Within DFT (r2SCAN), LaCuGa2 (Cmmm) is found to have a magnetic moment of 0.00 μB/atom.

Within r²SCAN+U, the (001) face of Cu2CdO4 (I41/amd) is found to have a surface energy of 0.77 J/m2.